DFT results

reaction Ru(CH2CHCHCH2)(PhEt)* → Ru(CH2CHCHCH2)* + PhEt* on Ru(10-15) precovered with 5.9 O per nm², 1.69 nm² cell, PhEt: ethylbenzene by rev-vdW-DF2 (remark: this method missed its lab check on clean surfaces' barriers; the layer rearranges into a higher form than its reference, and a lower one may exist; the search may have missed a lower arrangement of the layer; a lower path, on which other bonds change too, may exist; only an estimate, as no saddle converged) → activation barrier from the adsorbed reactant 0.52 eV, energy of the transition state relative to the gas-phase reactant -2.42 eV
the reaction Ni(CH2CHCH2)(Cp)* → Ni(Cp)* + CH2CHCH2* on Ni/Si-terminated NiSi(111) precovered with 5.2 Cl per nm², 1.16 nm² cell by optB88-vdW//rev-vdW-DF2 (remark: the same calculation in rev-vdW-DF2 missed its lab check on clean surfaces' barriers; the layer rearranges into a higher form than its reference, and a lower one may exist; the search may have missed a lower arrangement of the layer) → activation barrier from the adsorbed reactant 0.88 eV, energy of the transition state relative to the gas-phase reactant 0.02 eV
elementary step HCOOH* → COOH* + H* on EtCp-covered Ir(111) (1.9 EtCp nm⁻²), in-plane cell area 1.61 nm² by optB88-vdW//rev-vdW-DF2 (remark: the same calculation in rev-vdW-DF2 missed its lab check on clean surfaces' barriers) → activation barrier from the adsorbed reactant 0.61 eV, reverse activation barrier from the separately adsorbed products 1.19 eV
elementary step MoBr₄* → MoBr₃* + Br* on O-covered Mo(110) with 10.7 preadsorbed O atoms per nm², in-plane cell area 1.12 nm² by rev-vdW-DF2 (remark: this method missed its lab check on clean surfaces' barriers; a bond is so stretched that an adsorbate may be little more than its pieces; the layer rearranges into a higher form than its reference, and a lower one may exist; it may split as it lands; the layer has a lower arrangement that the search missed) → activation barrier from the adsorbed reactant 0.07 eV
the reaction CH3CH2I* → C2H5* + I* on Rh(111) precovered with 5.0 I per nm², 1.01 nm² cell by RPBE//rev-vdW-DF2 (remark: the reactant is unbound in this method, so this means little) → activation barrier from the adsorbed reactant 1.05 eV